{"formula": "V₂TaHfC₄", "sg": "#65", "xc": "DFT-PBEsol", "elastic Debye temperature [K]": 684.1}
{"formula": "PdFrH", "sg": "#63", "xc": "DFT-PBEsol", "elastic Debye temperature [K]": 104.1}
{"formula": "thortveitite-type Lu₂Si₂O₇", "xc": "DFT-PBEsol", "elastic Debye temperature [K]": 464.7}
{"formula": "Tl₂MgBaCl₆", "sg": "#148", "xc": "hybrid DFT (HSE06)", "elastic Debye temperature [K]": 144.4}
{"formula": "AlCuSTe", "sg": "#24", "xc": "DFT (r2SCAN)", "elastic Debye temperature [K]": 303.1}
{"formula": "KAsTe₂", "sg": "#160", "xc": "DFT-PBEsol", "elastic Debye temperature [K]": 202.3}
{"formula": "W3Rh", "sg": "Pm-3m", "xc": "DFT-PBEsol", "elastic Debye temperature [K]": 310.6}
{"formula": "GeTiO₄", "sg": "#13", "xc": "DFT-PBEsol", "elastic Debye temperature [K]": 718.3}
{"formula": "SnZn₂S₄", "sg": "#82", "xc": "DFT (LDA)", "elastic Debye temperature [K]": 312.5}
{"formula": "ordered Sn₀.₃₇₅Ge₀.₃₇₅Si₀.₂₅", "sg": "#156", "xc": "DFT (LDA)", "elastic Debye temperature [K]": 317.9}
{"formula": "WMn₃B₈", "sg": "#69", "xc": "MACE-MPA-0 (machine-learned potential)", "elastic Debye temperature [K]": 747.7}
{"formula": "LiGeP", "sg": "#156", "xc": "DFT-PBEsol", "elastic Debye temperature [K]": 348.7}
{"formula": "Cu₂RhIr", "sg": "#99", "xc": "DFT-PBEsol", "elastic Debye temperature [K]": 393.4}
{"formula": "MgAg₂SiTe₄", "sg": "#121", "xc": "DFT-PBEsol", "elastic Debye temperature [K]": 173.8}
{"formula": "V₂Zr₂CN₃", "sg": "#65", "xc": "DFT-PBEsol", "elastic Debye temperature [K]": 752.3}
{"formula": "Cd2SnSiN4", "sg": "I-4", "xc": "DFT-PBEsol", "elastic Debye temperature [K]": 440.5}